Q: What does ωB97M-V//ωB97X-D3(BJ) give for Cl⁻ formation from gaseous HfCl(NH2) by electron-induced ion-pair dissociation, leaving Hf(NH2)⁺ (remark: not checked against measurements; the spin-orbit correction may lower a closed shell slightly too much; spin-contaminated)?
A: The minimum energy thermochemically required for the reaction at 0 K is 7.88 eV.